Simulation summary

With r²SCAN, we obtain for Li4CaSn4Te7 in P21/m a density of 5.11 g/cm³, an energy above competing phases of 32 meV/atom and a cohesive energy of 3.12 eV/atom.
Calculations on potassium stannate trihydrate in No. 148 with a symmetry test for polarity (on r2SCAN+rVV10's structure) yield an ideal switching field of 0.0 MV/cm.
With r²SCAN, we obtain for ScTiTaO<sub>6</sub> in No. 14 a calculated band gap of 3.75 eV.
With r2SCAN+rVV10, averaged at 300 K, we obtain for MgZnTe<sub>2</sub> in No. 122 a mean hole mass of 0.70 mₑ.